Calculated properties

HSE06 run on TiVN (P4/nmm) (remark: without LO-TO splitting) finished: top zone-centre optical mode = 640 1/cm